Simulation summary

h-scandium nitride (P63/mmc starting geometry) was studied in PBE, where its VRH shear modulus G equals 69.82 GPa, its VRH-averaged elastic modulus E equals 183.0 GPa, its C11 equals 215.9 GPa, its C12 equals 159.6 GPa and its C13 equals 89.11 GPa.
Within SevenNet-l3i5 (machine-learned potential), GaK8NbO8 (C2/m, No. 12) is found to have a VRH shear modulus G of 8.82 GPa, a VRH-averaged elastic modulus E of 23.45 GPa, an isotropic Poisson ratio (VRH) of 0.330, a polycrystalline longitudinal elastic wave velocity vl of 3.581 km/s, an isotropic aggregate VS of 1.805 km/s and a Debye temperature from elastic constants of 219.9 K.